With PBE+U, we obtain for Cs3CrGe2O7 in C2/c a V/N of 21 Å³/atom.